Computed values

tetragonal ordered CdSn0.5Si0.5As2(100) (space group No. 82), d_slab = 6.0 Å | HSE06 | surface energy γ: 0.58 J/m^2
monoclinic Ba2Cu4Zn5(100) (space group No. 12), d_slab = 5.1 Å | rev-vdW-DF2 (remark: doubtful: it includes the strain energy of another functional's geometry) | surface energy γ: 0.76 J/m^2
tetragonal AgLaY4(110) (space group No. 123), d_slab = 10.1 Å | PBEsol | surface energy γ: 0.97 J/m^2
tetragonal AuRhZr(110) (space group No. 107), d_slab = 12.1 Å | r²SCAN+SOC (remark: doubtful: it includes the strain energy of another functional's geometry) | surface energy γ: 1.47 J/m^2
cubic AlCo3(110) (space group No. 225), d_slab = 7.9 Å | LDA (remark: doubtful: it includes the strain energy of another functional's geometry) | surface energy γ: 2.53 J/m^2
tetragonal Fe2NiPt3(110) (space group No. 123), d_slab = 7.6 Å | r2SCAN | surface energy γ: 2.28 J/m^2
ZrAuIn (space group P-62m), (10-10) surface, 18.7 Å film | BEEF-vdW (remark: doubtful: it includes the strain energy of another functional's geometry) | surface energy γ: 1.31 J/m^2
RuSeTe (space group P21/c), (010) surface, 12.3 Å film | r2SCAN | surface energy γ: 1.06 J/m^2
Cr3N2 (space group R-3c), (0001) surface, 7.1 Å film | r2SCAN | surface energy γ: 2.18 J/m^2
TiSiSb (space group P4/nmm), (100) surface, 10.8 Å film | PBEsol | surface energy γ: 1.63 J/m^2
orthorhombic Al6Ni5Pt(010) (space group No. 65), d_slab = 12.3 Å | HISS (remark: doubtful: it includes the strain energy of another functional's geometry) | surface energy γ: 1.85 J/m^2
hexagonal AlC2Nb4Si(11-20) (space group No. 187), d_slab = 7.8 Å | HISS (remark: doubtful: it includes the strain energy of another functional's geometry) | surface energy γ: 2.80 J/m^2